Within DFT (r2SCAN), a (10-1)-oriented surface of monoclinic cesium sodium hexacyanocobaltate(III) (P2_1/c, monoclinic) (outermost layer N, subsurface N, C and C) is found to have a surface energy of 0.25 J/m2.
Within hybrid DFT (HSE06), a tetragonal Ag2ScGaSe4(101) slab (I-4, tetragonal) (outermost layer Ag, subsurface Se, from the bulk band edges) is found to have an ionization potential (IP) of 6.53 eV.
Within r2SCAN with HSE06 band edges, O vacancy in rutile GeO2 (P42/mnm) (in the growth that favours it most) (remark: further charges may be stable) is found to have a ΔEf(q = +2) with the Fermi energy at the VBM of -2.55 eV, a ΔEf(q = +1) with the Fermi energy at the VBM of -0.07 eV and a ΔEf(q = 0) with the Fermi energy at the VBM of 2.37 eV.
Within r2SCAN+rVV10, a rhombohedral ordered HgTe0.8S0.2(11-20) slab (R3m, rhombohedral) (outermost layer Hg5Te4S, subsurface Hg5Te4S) is found to have a surface energy of 0.23 J/m2.
F replacing Se in rhombohedral CdGa4Sb4Se (R3m, rhombohedral) (at the chemical potential limit most favorable to the defect) was studied in r2SCAN+rVV10 with HSE06 band edges, where its defect formation energy at mid-gap equals 1.40 eV.
N replacing O in monoclinic bismuth dioxide (C2/c, monoclinic) (8f site at (0.18, 0.44, 0.66), in equilibrium with the host's decomposition products) was studied in r2SCAN with HSE06 band edges (remark: further charges may be stable), where its defect formation energy at mid-gap equals 4.24 eV.
Within r2SCAN with HSE06 band edges, vanadium replacing Ge in monoclinic Be2Ge2AsP3 (C2, monoclinic) is found to have a number of singly occupied orbitals in the 0 charge state of 1 and a number of singly occupied orbitals in the -1 charge state of 2.
rhombohedral Sr2PdAl (R3m, rhombohedral) was studied in r2SCAN+rVV10, where its energy of exfoliation equals 41.3 meV/Å^2, its E_exfol/atom equals 171 meV atom⁻¹, its Fermi-level DOS of the isolated layer equals 0.78 per eV per atom, its work function of the layer equals 2.82 eV and its M_tot (monolayer) equals 0.14 μB per formula unit.
The (110) surface of AgPtGaO4 (Imma) (ending in half a plane of Ag over 2 O) was studied in DFT (r2SCAN), where its outward shift δz of outer Ag atoms with respect to mid-slab equals -0.34 Å.
Within DFT (r2SCAN), HfTiO4 (P-1) is found to have an atomic volume of 10.8 A^3/atom.
H in an interstitial position in tetragonal Be2GeSiP4 (I-4, tetragonal) (at the chemical potential limit most favorable to the defect) was studied in r2SCAN with HSE06 band edges, where its ΔEf(q = +1) with the Fermi energy at the VBM equals 1.03 eV and its ΔEf(q = -1) with the Fermi energy at the VBM equals 3.51 eV.
Within r2SCAN+rVV10, Sb2OSeS (C2/m) is found to have a monolayer electron affinity of 3.35 eV, a vertical distance between the top and bottom atoms of a layer of 3.54 Å, a layer-to-layer distance in the crystal of 5.46 Å and a shortest distance between atoms in adjacent layers of 3.60 Å.
a tetragonal aluminum sulfide(110) slab (I4_1/amd, tetragonal) (outermost layer half a plane of Al3S6, subsurface Al, from the bulk band edges) was studied in DFT (r2SCAN), where its ionization potential (IP) equals 6.50 eV.
O replacing P in rhombohedral ordered Ga0.5Al0.5P (R3m, rhombohedral) (3a site at (0, 0, 0.12)) was studied in hybrid DFT (HSE06), where its (+/0) charge transition level above the VBM equals 1.58 eV, its (+/0) charge transition level below the CBM equals 0.68 eV, its (0/-) charge transition level above the VBM equals 1.66 eV and its (0/-) charge transition level below the CBM equals 0.60 eV.
Within hybrid DFT (HSE06), N replacing O in orthorhombic Mg2(BO3)F (Pnma, orthorhombic) (Wyck. 4c, x/a = 0.24, y/b = 0.25, z/c = 0.0) is found to have a (0/-) charge transition level above the VBM of 2.88 eV and a (0/-) charge transition level below the CBM of 3.66 eV.
The N vacancy in K-phase YSiO2N (C2/c, monoclinic) (8f (0.1, 0.34, 0.12), growth conditions giving the lowest defect formation energy) was studied in r2SCAN with HSE06 band edges (remark: further charges may be stable; By its imaginary polar vibration the perfect crystal would distort at 0 K, and these numbers are for the undistorted form), where its ΔEf(q = +3) with the Fermi energy at the VBM equals -4.94 eV, its ΔEf(q = +2) with the Fermi energy at the VBM equals -3.34 eV, its ΔEf(q = +1) with the Fermi energy at the VBM equals -2.12 eV, its ΔEf(q = 0) with the Fermi energy at the VBM equals 2.89 eV and its ΔEf(q = -1) with the Fermi energy at the VBM equals 7.32 eV.
rhombohedral Sr7Ru6O21 (R3, rhombohedral) was studied in DFT (r2SCAN), where its first-neighbor distance r(Ru–O) equals 1.83 Å and its first-neighbor distance r(Sr–O) equals 2.53 Å.
Within DFT (r2SCAN), a self-localized electron in M-LiTa3O8 is found to have an E_trap of 0.15 eV, an energy level below the conduction band minimum of 1.01 eV and a structural distortion energy ΔE_dist of 0.86 eV.
Within DFT (r2SCAN), the (100) surface of MgZnO2 (Pmc21) (ending in ZnO over MgO and, on the other side, ending in MgO over ZnO) is found to have a mean E_surf of 1.38 J/m2, a filled surface-state position with respect to the VB maximum of 0.34 eV and a directionally averaged mean tensile surface stress f of -0.5 N/m.
Within DFT (r2SCAN), a tetragonal Ta2Co(211) slab (I4/mcm, tetragonal) (outermost layer Co, subsurface Ta) is found to have a surface energy of 2.83 J/m2.
a rhombohedral indium fluoride(01-12) slab (R-3c, rhombohedral) (outermost layer half a plane of F, subsurface F and In) was studied in DFT (r2SCAN), where its outward shift δz of outer F atoms with respect to mid-slab equals -0.09 Å.
Within DFT (r2SCAN), a random solid solution of Nb3Te0.25Sb0.75 (Pm-3n, cubic) is found to have an average first-neighbour Nb–Te interatomic distance of 2.95 Å and an average first-neighbour Nb–Sb interatomic distance of 2.95 Å.
a monoclinic Ag2HgSiSe2S2(100) slab (C2, monoclinic) (outermost layer half a plane of Ag, subsurface Se) was studied in DFT (r2SCAN), where its half the trace of the surface stress tensor (tensile positive) equals 0.0 N/m.
Within r2SCAN with HSE06 band edges, N replacing O in monoclinic YAM (4e (0.11, 0.74, 0.54)) is found to have a (0/-) charge transition level above the VBM of 2.47 eV and a (0/-) charge transition level below the CBM of 3.66 eV.
Within r2SCAN+rVV10 with HSE06 band edges, a Cd-on-Te antisite in tetragonal cadmium telluromolybdate (P-42_1m, tetragonal) is found to have a number of singly occupied orbitals in the +2 charge state of 2, a number of singly occupied orbitals in the +1 charge state of 1, a number of singly occupied orbitals in the 0 charge state of 0.00 and a number of singly occupied orbitals in the -2 charge state of 0.00.
Within r2SCAN with HSE06 band edges, Zr replacing Sm in trigonal Sm2O2(CN2) (P-3m1, trigonal) is found to have a zero-phonon line for hole capture in charge state 0 of 4.16 eV, a dFC (hole capture, initial charge state 0) of 0.95 eV, an average phonon energy for hole capture in charge state 0 of 68 meV, a lower limit on the Huang–Rhys factor for hole capture by a center of charge 0 of 13.9, a classical barrier height Eb for nonradiative h⁺ capture at q = 0 of 2.72 eV and a free-to-bound emission peak (radiative hole capture, initial q = 0) of 3.21 eV.
Zr replacing Y in orthorhombic CaYCuTeSe2 (Cmcm, orthorhombic) was studied in r2SCAN+rVV10 with HSE06 band edges (remark: further charges may be stable), where its photoluminescence linewidth at 300 K for recombination of a valence-band hole with the defect in charge state 0 equals 0.29 eV.
H in an interstitial position in cubic ordered In0.75Al0.25As (P-43m, cubic) was studied in DD-RSH-CAM, where its (+/-) charge transition level above the VBM equals 1.01 eV and its (+/-) charge transition level below the CBM equals 0.14 eV.
The (001) surface of Ca2BN2F (Pnma) (ending in Ca over N) was studied in DFT (r2SCAN), where its filled surface-state position with respect to the VB maximum equals 0.42 eV and its half the trace of the surface stress tensor (tensile positive) equals -0.8 N/m.
a monoclinic Bi2In4S9(001) slab (P2_1/m, monoclinic) (outermost layer Bi, subsurface S (out of InS2), S, InS (out of InS2) and In, from the bulk band edges) was studied in hybrid DFT (HSE06), where its ionization potential (IP) equals 4.67 eV.
Within DFT (r2SCAN), Sn on Hf's site next to a vacancy of O in monoclinic HfO2 (P21/c) is found to have a lowest energy found relative to the nearest-neighbour configuration for defects 4.87 Å apart in charge state +2 of 0.39 eV and a lowest energy found relative to the nearest-neighbour configuration for defects 4.98 Å apart in charge state +2 of 0.39 eV.
A random solid solution of Co2Fe0.25Mn0.75Al (Fm-3m, cubic) was studied in DFT (r2SCAN), where its ΔH_mix equals -1.6 meV atom⁻¹, its interaction parameter Ω equals -0.034 eV per shared site, its net magnetic spin moment μ_spin equals 1.10 Bohr magnetons per atom, its density equals 7.32 g/cm³ and its (V − V_Vegard)/V_Vegard equals 0.0 %.